First-principles data

Within HSE06, a niobium substitutional on scandium in InCuSc in P63/mmc (1 in 12) is found to have a ΔE_sub of 1.21 eV.
A molybdenum substitutional on titanium in In3Ir2Ti3 in P-62m (1 in 9) was studied in SOGGA (remark: doubtful: it includes the strain energy of another functional's geometry), where its ΔE_sub equals 1.63 eV.
Within vdW-DF-cx, Cd substituting for Mn in LaMnO3 in Pnma (1 in 8) (remark: doubtful: it includes the strain energy of another functional's geometry) is found to have a ΔE_sub of 1.88 eV.
Within PBEsol, a sulfur substitutional on selenium in GeSe2 in I-42d (1 in 32) is found to have a ΔE_sub of -0.16 eV.
Within PBEsol, Bi substituting for Cd in CdHg2Zn2S5 in R3m (1 in 4) (remark: doubtful) is found to have a ΔE_sub of 2.13 eV.
Within r2SCAN, a gallium substitutional on iron in FeLaCN in P4/nmm (1 in 8) (remark: doubtful: the cells may be in different spin or electronic states, so their differences needn't come from the stated change) is found to have a ΔE_sub of -0.53 eV.
Within PBEsol, a germanium substitutional on silicon in ThSi2-type YSi2 in I41/amd (1 in 20) is found to have a ΔE_sub of 0.13 eV.
An oxygen substitutional on carbon in GaTi2C MAX phase (1 in 8) was studied in SevenNet-0 (machine-learned potential), where its ΔE_sub equals -2.61 eV.
An indium substitutional on germanium in Mg3Ge2 in P43212 (1 in 16) was studied in LDA (remark: doubtful: it includes the strain energy of another functional's geometry), where its ΔE_sub equals 0.28 eV.
Within PBEsol, a lead substitutional on germanium in wurtz-stannite CdAg2GeS4 (1 in 4) is found to have a ΔE_sub of 1.15 eV.
Within optB88-vdW, Hf substituting for Sc (3-fold site) in Sc3C2Sb in P63/mmc (1 in 18) (remark: doubtful: it includes the strain energy of another functional's geometry) is found to have a ΔE_sub of -1.10 eV.
Within r2SCAN, a tellurium substitutional on zinc (site 2 of 3) in 6H-ZnS (1 in 24) is found to have a ΔE_sub of 4.39 eV.
Within PBEsol, a gold substitutional on copper in delafossite InCuO2 in R-3m (1 in 7) is found to have a ΔE_sub of 0.61 eV.
A platinum substitutional on palladium (site 1 of 2) in Pd3Hf5 in P4/mmm (1 in 12) was studied in SevenNet-0 (machine-learned potential), where its ΔE_sub equals -0.75 eV.
A hafnium substitutional on titanium in W7Ti in Im-3m (1 in 4) was studied in MS-B86bl (remark: doubtful: it includes the strain energy of another functional's geometry), where its ΔE_sub equals 0.59 eV.
A cadmium substitutional on lead in Pb2ScBa3O9 in P-3m1 (1 in 4) was studied in r2SCAN, where its ΔE_sub equals 2.65 eV.
Within r2SCAN, a germanium substitutional on gallium in GaPdCaSr in C2 (1 in 7) is found to have a ΔE_sub of -0.32 eV.
Bi substituting for Se (site 1 of 4) in Sn3GeSe4 in Pm (1 in 16) was studied in mBEEF (remark: doubtful: it includes the strain energy of another functional's geometry), where its ΔE_sub equals 1.54 eV.
Within PBEsol, an aluminum substitutional on platinum in MnP-type PtSi (1 in 16) (remark: doubtful) is found to have a ΔE_sub of 2.01 eV.
Within r2SCAN, Pt substituting for Ni in δ-Al3Ni2 in P-3m1 (1 in 12) is found to have a ΔE_sub of -0.94 eV.
Within PET-OMat-S (machine-learned potential), a germanium substitutional on iridium in A15 IrV3 (1 in 8) is found to have a ΔE_sub of 0.78 eV.
Within PBEsol, a potassium substitutional on barium (7-fold site) in GaZn3Ba3 in P-1 (1 in 12) is found to have a ΔE_sub of 0.70 eV.
Within HSE06, a cadmium substitutional on aluminum in AlLuB2O6 in R-3 (1 in 4) is found to have a ΔE_sub of 8.24 eV.
A gold substitutional on cadmium (next to 4 Se) in Zn2Cd3Se2Te3 in Cm (1 in 9) was studied in r2SCAN, where its ΔE_sub equals 2.30 eV.
A niobium substitutional on tungsten in WFr2F6 in Fm-3m (1 in 4) was studied in r2SCAN, where its ΔE_sub equals -4.07 eV.
A manganese substitutional on copper (site 1 of 2) in AlInCu2S3Se in P1 (1 in 8) was studied in MACE-MPA-0 (machine-learned potential), where its ΔE_sub equals 0.03 eV.
Li substituting for Pd in Nb2Pd4InGa in Pmmm (1 in 16) was studied in MACE-MPA-0 (machine-learned potential), where its ΔE_sub equals 0.78 eV.
P substituting for N (site 3 of 3) in Sc3In2AlN6 in P-3m1 (1 in 18) was studied in r2SCAN, where its ΔE_sub equals 2.49 eV.
Bi substituting for Se (site 7 of 7) in Hf3ZrSSe7 in P3m1 (1 in 21) was studied in r2SCAN+rVV10+SOC (remark: doubtful: it includes the strain energy of another functional's geometry), where its ΔE_sub equals 2.99 eV.
Within r2SCAN-L, a gallium substitutional on platinum in PtCoGe4 in R-3m (1 in 4) (remark: doubtful: it includes the strain energy of another functional's geometry) is found to have a ΔE_sub of 1.63 eV.
Within r2SCAN, a thallium substitutional on gallium in AlGa2La4 in R-3m (1 in 8) is found to have a ΔE_sub of 0.23 eV.
Within r2SCAN+rVV10, a platinum substitutional on palladium in CuPd2Ca2 in C2/m (1 in 12) is found to have a ΔE_sub of -0.61 eV.